Calculated properties

Crystal, Symmetry, System, Functional, Remark, Result
α-quartz GeO2, "P3121, #152", "O-vacancy-assisted migration of O-site S, path: the lowest for long-range travel along one line, charge +2", r2SCAN meta-GGA, a rival form or path lies close; depends on the cell's size; not checked against measurements, "lowest eigenvalue of the saddle-point elastic dipole tensor relative to the orientation-averaged ground state (positive for lattice expansion) -17.9 eV; ΔP_2 (ΔP_1 ≤ ΔP_2 ≤ ΔP_3), principal values of the saddle-point elastic dipole minus the orientation-averaged ground-state dipole, positive = expansive 0.5 eV; largest principal value of the saddle-point elastic dipole tensor relative to the orientationally averaged ground-state dipole tensor (positive for lattice expansion) 6.7 eV"
amorphous SiO2 surface at a coverage of 4.1 OH per nm², -, "Cl atom (in Cl3Ta; bonded to Ta; accepting an H bond from O; Cl-Ta 2.33 Å; one of 2 alike) of the adsorbed product of the step O-H* + O-TaCl4* → (O)2TaCl3* + HCl (earlier: TaCl5 binds at O-H and loses Cl as HCl), coverage 0.69 per nm²", r²SCAN ΔSCF on r²SCAN+rVV10 geometries, "not checked against measurements; one small patch, and a learned potential made the glass; the surface is metastable, as it has a lower form; the product may have lower forms", "core-level Cl 2p3/2 binding-energy shift relative to Cl bonded to Ta in gaseous TaCl5, a mean over 5 such atoms -0.47 eV; initial-state term of the Cl 2p3/2 core-level binding-energy shift relative to Cl with an Ta neighbour in gaseous TaCl5, averaged over 5 such atoms -0.02 eV; ΔBE_final(Cl 2p3/2) vs. Cl bonded to Ta in gas-phase TaCl5, averaged over 5 atoms of this kind -0.45 eV"
bare Rh(111) slab, -, "C atom (in C6H18HfN3; bonded to 3 H and N; C-N 1.45 Å) of the adsorbed product of the step Hf(NMe2)4 → Hf(NMe2)3* + NMe2*, coverage 1.01 per nm²", PBEsol ΔSCF on r²SCAN+rVV10 geometries, not checked against measurements; the product may have lower forms; the hole is probably overscreened in this small cell, "core-level C 1s binding-energy shift (relative to C bonded to 3 H and N in gaseous Hf(NMe2)4, a mean over 8 such atoms, after adding the adsorbate-free surface's work function) -0.08 eV"
Al substituting for Hf near the a-HfO2/a-InGaZn4O7 interface, -, "1.0 Å into the amorphous HfO2 from interface 1, at a site bonded to 5 O", TASK, one site in one model; shallow levels aren't counted, stable charge state at the a-InGaZn4O7 VBM 1 e; thermodynamically stable charge state for E_F at the a-InGaZn4O7 CBM -1 e
an extra Ca atom in silicon-rich hydrogenated amorphous silicon nitride (SiN:H) with 13% H, -, "charge 0, mean over cells' lowest sites", HSE06 on r²SCAN geometries, not checked against measurements; the glass is a bond-switching model, solution energy referenced to the isolated Ca atom -2.66 eV
(-111) facet of monoclinic HfO2 hydroxylated to 2.3 terminal and 2.3 bridging OH sites per nm², -, "band of the Hf-O stretch of OH bonded to Hf (one mode per cell) at the reacting site before the step O-H* + MoOCl4 → O-MoOCl3* + HCl, 1.3 nm² cell", rev-vdW-DF2, "other bonds also changed, which the equation doesn't show", ⟨d⟩ of the stretching bonds 2.050 Å
cubic RhAl, "Pm-3m, #221", "V_Rh–P complex, P next to 8 Al and 6 Rh", r2SCAN meta-GGA, "rough, from a coarse k-mesh", defect relaxation volume 3.4 Å^3
a bilayer of boron phosphide on WSSe (S-W-Se from the bottom) sliding from AbA Bc to AbA Ca stacking, -, "sites lettered from the bottom, anions in capitals, strained to a common lattice", DFT-LDA, "not checked against measurements; only one of the two stackings is stable, so it can't switch", change in electrostatic potential difference across the slab (vacuum above minus vacuum below) 58.9 mV; half the magnitude of the change in 2D out-of-plane polarization on switching 0.261 pC/m